First-principles data

Cd2BeO3 [Cmc2_1, no. 36]; HSE06 hybrid DFT; ΔHf -1.58 eV/atom
NbVS4 [Pmma]; r2SCAN+rVV10; magnetic moment per atom 0.00 μ_B/atom
OsSbSe [Pbca, no. 61]; r2SCAN+rVV10; mean atomic volume 19.6 Å3/atom
ZrNbWN5 [Cmc2_1, no. 36]; r2SCAN meta-GGA; ΔHf -1.06 eV/atom
Cu4Fe7In12TiO33 [P-6, no. 174]; r2SCAN+U; noncollinear stabilization energy relative to the most stable collinear configuration 11.3 meV per magnetic atom; energy gain of noncollinear order at fixed geometry 12.9 meV per magnetic atom; energy gain of noncoplanar order over the lowest coplanar or collinear state 0.0 meV per magnetic atom; stabilisation energy of the lowest-energy order found (collinear or non-collinear) with respect to the candidate's own magnetic order 11.3 meV per magnetic atom; angle between the nearest non-collinear spins 120 °
MgMnFeS3 [Cc, no. 9]; r2SCAN+rVV10; magnetic moment per atom 0.17 μ_B/atom
ScCr2As2 [Pnma, no. 62]; r2SCAN+rVV10; largest atomic magnetic moment 3.46 μB; net magnetization 0.00 T; absolute spin polarisation at the Fermi level 0.00 %; energy change from FM to the most stable non-FM ordering -225 meV per magnetic atom
CuFeIn2O5 [P-6m2, no. 187]; r2SCAN+U; net magnetization after relaxing the spin orientations 0.00 T; net magnetization per magnetic atom after relaxation of the spin directions 0.00 μB